{"compound": "bare Rh(111) slab", "system": "Cl atom (bonded to W, and to Rh of the surface; one of 2 alike) of intact adsorbed WCl5, coverage 1.01 per nm²", "method": "r2SCAN+rVV10", "remark": "includes a rearrangement of the slab; may be in another magnetic state; at best metastable, as a reacted form is lower", "bond length Cl-W [Å]": 2.39, "bond length Cl-Rh (to the surface) [Å]": 2.37, "height above the adsorbate-free surface's top heavy atom [Å]": 2.5}